compound & space group & theory & remark & ΔH$_{f}$ [eV per atom] \\
\hline
monoclinic WOBr$_{2}$I$_{2}$ & C2/m, #12 & rMS-RPBEl & doubtful: it includes the strain energy of another functional's geometry & -0.5 \\